With r2SCAN+rVV10, we obtain for a vacuum-separated Hf0.5Zr0.5O2 (201) slab containing 8 cation planes and constructed from the antipolar orthorhombic structure (space group Pbca) (indexed on a 10.0 × 5.2 × 5.1 Å cell, Hf and Zr in alternate planes, with 6 H2O taken up on each face per 75 Å² cell) (remark: not checked against measurements; some molecules are loosely bound and turn easily; sensitive to the arrangement of H) an effective coordination number in cation layer 1, counted from the surface with the higher vacuum level of 6.3, an effective coordination number in cation layer 2, counted from the surface with the higher vacuum level of 6.9, an effective coordination number in cation layer 3, counted from the surface with the higher vacuum level of 6.8, an effective coordination number in cation layer 4, counted from the surface with the higher vacuum level of 6.8, an effective coordination number in cation layer 5, counted from the surface with the higher vacuum level of 6.8 and an effective coordination number in cation layer 6, counted from the surface with the higher vacuum level of 6.8.

Calculations on a free-standing (0001) film of 8 cation layers cut from hexagonal (P-3m1) La2O3 (indexed on a 3.9 × 3.9 × 6.1 Å cell, bare) with r2SCAN+rVV10 (remark: not checked against measurements) yield a CN_eff (cation layer 1 from the surface, two-face average) of 4.8, a CN_eff (cation layer 2 from the surface, two-face average) of 6.0, a CN_eff (cation layer 3 from the surface, two-face average) of 6.0 and a CN_eff (cation layer 4 from the surface, two-face average) of 6.0.

Calculations on a freestanding (010)-oriented nonpolar Pbcn ZrO2 thin film with a thickness of 6 cation layers (indexed on a 5.0 × 5.6 × 5.2 Å cell, with 1 H2O taken up on each face per 26 Å² cell) with r2SCAN+rVV10 (remark: not checked against measurements; the Pbcn crystal isn't quite a minimum; it may have no barrier to the lower form; only metastable) yield a CN_eff (cation layer 1 from the surface, two-face average) of 5.2, a CN_eff (cation layer 2 from the surface, two-face average) of 5.7 and a CN_eff (cation layer 3 from the surface, two-face average) of 5.8.

With r2SCAN+rVV10, we obtain for a β-Ga2O3(100) slab in vacuum (6 cation layers, bulk space group C2/m) (indexed on a 12.2 × 3.0 × 5.8 Å cell, 2×1 cell, with 5 H2O taken up on each face per 35 Å² cell) (remark: not checked against measurements; some molecules are loosely bound and turn easily; sensitive to the arrangement of H) an effective coordination number in cation layer 1, counted from the surface with the higher vacuum level of 4.8, an effective coordination number in cation layer 2, counted from the surface with the higher vacuum level of 4.9, an effective coordination number in cation layer 3, counted from the surface with the higher vacuum level of 4.9, an effective coordination number in cation layer 4, counted from the surface with the higher vacuum level of 4.9, an effective coordination number in cation layer 5, counted from the surface with the higher vacuum level of 4.9 and an effective coordination number in cation layer 6, counted from the surface with the higher vacuum level of 4.8.